{"compound": "monoclinic CuZnSe2", "space_group": "Cm", "method": "r2SCAN", "permittivity at 633 nm (ε1)": -0.16, "permittivity at 633 nm (ε2)": 1.3}